Formula, System, Method, Remark, Result
InSb (F-43m) with Te on 6.25% of the Sb sites (9.0×10²⁰ cm⁻³), "periodic array of neutral dopants, at the undoped r2SCAN+rVV10 lattice, no spin-orbit coupling", TASK on r²SCAN geometries, the same calculation in HSE06 missed its lab check; the sampled k-points may miss some valleys, Fermi level above the valence band edge 1.521 eV; rise of the absorption edge 1.215 eV; optical effective mass of the electrons 0.221 m_e; unscreened plasma energy 2.37 eV
AlAs (F-43m) with Si replacing 3.12% of the Al atoms (6.8×10²⁰ cm⁻³), "without spin-orbit coupling, periodic arrangement of neutral dopant atoms, undoped bulk r2SCAN cell dimensions", HSE06 on r²SCAN geometries, this method missed its lab check, Fermi level above the valence band edge 2.361 eV; optical effective mass of the electrons 0.425 m_e; unscreened plasma energy 1.49 eV